According to r²SCAN, Mg2Pd5PtB (I4mm) has a ρ of 9.961 g cm⁻³, a mean nearest-neighbour (NN) spacing of 2.241 Å, a lattice parameter along the a axis of 5.714 Å, a lattice parameter c of 8.033 Å, an average nearest-neighbor distance for platinum atoms of 2.051 Å and an average nearest-neighbor distance for palladium atoms of 2.074 Å.
At the r²SCAN level, AlAuGaMnRh₂Ti₂ (No. 24) shows a ρ of 9.524 g cm⁻³, a mean nearest-neighbour (NN) spacing of 2.595 Å, a lattice parameter along the a axis of 5.992 Å, a b lattice parameter of 5.994 Å, a lattice parameter c of 12.62 Å and a mean interatomic distance between gallium and its 13 nearest neighbouring atoms of 2.778 Å.
According to HSE06, BrClLi₄O (No. 63) has a ρ of 2.674 g cm⁻³, a mean nearest-neighbour (NN) spacing of 2.136 Å, a lattice parameter along the a axis of 5.452 Å, a b lattice parameter of 13.27 Å, a lattice parameter c of 5.461 Å and a mean interatomic distance between bromine and its 9 nearest neighbouring atoms of 2.772 Å.
According to HSE06, ordered CuSn₀.₅Si₀.₅F₆ (No. 2) has a ρ of 4.058 g cm⁻³, a mean nearest-neighbour (NN) spacing of 1.828 Å, a lattice parameter along the a axis of 5.117 Å, a b lattice parameter of 5.384 Å, a lattice parameter c of 7.471 Å and a mean interatomic distance between silicon and its 6 nearest neighbouring atoms of 1.702 Å.
According to HSE06, AlGaRu (No. 43) has a ρ of 7.970 g cm⁻³, a mean nearest-neighbour (NN) spacing of 2.555 Å, a lattice parameter along the a axis of 4.694 Å, a b lattice parameter of 8.722 Å, a lattice parameter c of 8.051 Å and a mean interatomic distance between aluminum and its 10 nearest neighbouring atoms of 2.645 Å.
According to r²SCAN, ScInMnMoO6 (R3) has a ρ of 5.696 g cm⁻³, a mean nearest-neighbour (NN) spacing of 2.065 Å, a lattice parameter along the a axis of 5.375 Å, a lattice parameter c of 14.22 Å, a mean interatomic distance between scandium and its 6 nearest neighbouring atoms of 2.141 Å and a mean interatomic distance between indium and its 6 nearest neighbouring atoms of 2.195 Å.
According to r²SCAN, ordered Ga₂Si₀.₇₅Ge₀.₂₅O (No. 5) has a ρ of 4.840 g cm⁻³, a mean nearest-neighbour (NN) spacing of 2.149 Å, a lattice parameter along the a axis of 7.126 Å, a b lattice parameter of 10.52 Å, a lattice parameter c of 7.129 Å and a β angle of the conventional unit cell of 90.14 degrees.
At the r²SCAN level, ZrTa7Co2Ni2 (Cmm2) shows a ρ of 14.04 g cm⁻³, a mean nearest-neighbour (NN) spacing of 2.558 Å, a lattice parameter along the a axis of 4.946 Å, a b lattice parameter of 8.723 Å, a lattice parameter c of 8.737 Å and a mean interatomic distance between tantalum and its 15 nearest neighbouring atoms of 2.993 Å.